First-principles data

At the DFT (r2SCAN) level, cubic Rh$_{3}$TiH (Pm$\bar{3}$m) shows a ρ of 10.22 g/cc, an E$_{hull}$ (compound itself excluded from the hull) of -13 meV/atom, an E$_{coh}$ per atom of 5.24 eV/atom and a density of states at the Fermi level of 0.40 per eV per atom.
At the DFT (r2SCAN) level, CaYAl2Si2 (P-6m2) shows a volume of 21.2 Å³/atom.
According to r²SCAN+rVV10, PdGa2Se4 (I4/m) (remark: without LO-TO splitting) has an ω$_{max}$(Γ) of 290 cm^-1.
At the r²SCAN+rVV10 level, NaAl5Ge (I4/mmm) shows a charge-current spin polarization P$_{j}$ (majority spin positive) of 0.0 %, a root-mean-square Fermi speed ⟨v_F²⟩^(1/2) of 9.08 10⁵ m/s, a lowest Drude plasma frequency in any crystal direction of 1.28 eV, a ρλ product of 13.1 10⁻¹⁶ Ω m², a best-axis resistivity scaling figure of merit ρ$_{0}$ × λ of 8.9 10⁻¹⁶ Ω m² and a highest ρλ among the transport axes of 198.7 10⁻¹⁶ Ω m².
According to DFT (r2SCAN), cubic InTh$_{3}$N (Pm$\bar{3}$m) has a net magnetic moment μ of 0.00 μB/atom.
At the harmonic phonons (r²SCAN, with PBEsol's Born charges) level, GdIrH6 (F-43m) (element: H) shows a single-axis r.m.s. atomic displacement √⟨u²⟩ of H at T = 0 K (r2SCAN meta-GGA) of 0.1414 Å and a single-axis r.m.s. atomic displacement √⟨u²⟩ of H at T = 298 K (r2SCAN meta-GGA) of 0.168 Å.
At the DFT (r2SCAN) level, Co2Ni3B4 (Immm) shows a ρ of 7.52 g/cc, an E$_{hull}$ (compound itself excluded from the hull) of 110 meV/atom, an E$_{coh}$ per atom of 5.53 eV/atom and a density of states at the Fermi level of 0.46 per eV per atom.
At the DFT (r2SCAN) level, hexagonal Be$_{4}$Rh$_{6}$La (P$\bar{6}$m2) shows a volume of 13.3 Å³/atom.
At the DFT (r2SCAN) level, tetragonal Cd$_{3}$PdLi$_{4}$ (I4/mmm) shows a bulk elastic modulus of 44 GPa.
At the r²SCAN+rVV10 level, α-GeTe (R3m) shows a m$_{e}$* of 0.18 m₀.
At the r²SCAN+rVV10 level, Li2ZnSiO4 (Pc) shows a volume of 10.1 Å³/atom.
According to r²SCAN+rVV10, KAcPo2 (P3m1) has a ΔH$_{f}$ of -1.39 eV/atom.
According to PBEsol with the coupling to phonons, cubic CdZr$_{3}$N (Pm$\bar{3}$m) has a Sommerfeld coefficient of 11.19 mJ/(mol K²).
At the r²SCAN with independent particles and HSE06's gap, where absorption reaches 1 per μm level, orthorhombic KMoO$_{6}$As (Fddd) (remark: 0.41 eV above the gap) shows an E(α = 1 μm⁻¹) of 4.59 eV.
According to DFT (r2SCAN), tetragonal Co$_{4}$NbYB$_{4}$ (P4/mmm) has an α$_{sol}$ (flat surface) of 44 %, a Q$_{LSP}$ (−ε′/ε″) at 450 nm of 0.00, an optical reflectance for 450 nm light of 48 % and a reflectivity difference ΔR between polarisations at λ = 450 nm of 7 points.
According to hybrid DFT (HSE06), GaSe (Pnnm) has a net magnetic moment μ of 0.00 μB/atom.
At the DFT (r2SCAN) level, triclinic N$_{10}$H$_{4}$B$_{12}$F$_{10}$ (P1) shows a ρ of 1.92 g/cc and an E$_{coh}$ per atom of 5.76 eV/atom.
At the r²SCAN+rVV10 level, rhombohedral Na$_{2}$SnO$_{6}$H$_{6}$ (R$\bar{3}$) shows a ρ of 3.19 g/cc, an E$_{hull}$ (compound itself excluded from the hull) of 9 meV/atom and an E$_{coh}$ per atom of 3.91 eV/atom. Measurements on Na2SnO6H6 (R-3) find a density of 3.06 g/cm³.
At the r²SCAN+rVV10 level, ReTe2 (F-43m) shows a volume of 24.7 Å³/atom.
At the hybrid DFT (HSE06) level, orthorhombic CaCl$_{2}$ (Cmmm) shows a ΔH$_{f}$ of -2.50 eV/atom. In experiments on CaCl2 (Pnnm), the formation enthalpy is -2.748 eV/atom (298 K).
According to PBEsol with the coupling to phonons, Th2CP (R-3m) has a Sommerfeld coefficient of 6.15 mJ/(mol K²).
At the DFT (r2SCAN) level, monoclinic Hf$_{3}$SrRa$_{2}$O$_{9}$ (P2$_{1}$/c) (remark: without LO-TO splitting) shows an ω$_{max}$(Γ) of 811 cm^-1.
According to DFT (r2SCAN), ThAg2 (P6/mmm) has a net magnetic moment μ of 0.00 μB/atom.
At the DFT (r2SCAN) level, orthorhombic PtSr (Cmcm) shows a net magnetic moment μ of 0.00 μB/atom.